According to r2SCAN, from the optical spectrum, Ba2Nb5O9 in P4/mmm has a plasma frequency of the Drude term of 3.07 eV. At the G0W0 with spin-orbit coupling level, orthorhombic dicesium disulfide in Immm, #71 shows a computed energy band gap of 3.92 eV. At the r2SCAN+rVV10 level, orthorhombic Cs₃PdClF₄ in Cmcm, #63 shows a magnetic moment of 0.00 μB per atom. At the r2SCAN level, Li4La3Cu in P4/mmm shows a magnetic moment of 0.00 μB per atom.